r2SCAN run on rhombohedral MgTiF₆ (space group No. 148), gallium-for-titanium substitution (Ga_Ti), substitution level 1/4 finished: substitutional energy = 8.1 eV
HISS run on monoclinic Zr₂NiGe₂ (space group No. 12), palladium-for-nickel substitution (Pd_Ni), substitution level 1/6 finished: mean density of states in a window of roughly ±0.4 eV centred on E_F = 0.350 states/eV per atom
r2SCAN run on tetragonal Nb₂Ru₃Al (space group No. 123), (110)-oriented surface, film 8.7 angstroms in thickness finished: avg. NN distance r_NN = 2.594 Å, slab thickness d between the centres of the outermost atoms = 6.840 Å, separation of the closest pair of atoms = 2.493 Å
HSE12s run on monoclinic CaYCuTe₃ (space group No. 11), (010)-oriented surface, film 4.2 angstroms in thickness finished: E_vac − E_CBM = 3.3 eV
r2SCAN run on tetragonal Zr₂IrCo (space group No. 123), niobium-for-zirconium substitution (Nb_Zr), substitution level 1/16 (remark: not the ground state) finished: unit cell dimension a = 4.570 Å, unit-cell edge length c = 3.299 Å, avg. dopant–NN distance (8 neighbors) = 2.781 Å, relative change in volume per atom = -0.639 %
r2SCAN run on tetragonal ZrNi₆Sb (space group No. 123) finished: unit cell dimension a = 3.719 Å, unit-cell edge length c = 7.350 Å, mass per unit volume = 9.234 g/cm³, avg. NN distance r_NN = 2.609 Å, average distance from Zr to its 12 nearest neighbors = 2.626 Å
PBEsol run on trigonal NaSr₂Ta₃O₉ (space group No. 164), neutral oxygen vacancy (V_O) (5-fold site), simulation box of 30 atoms finished: mean density of states in a window of roughly ±0.4 eV centred on E_F = 0.262 states/eV per atom
r2SCAN run on SrH4N2 (space group I41/amd), (001) surface, 5.5 Å film finished: specific surface energy = 0.4 J m-2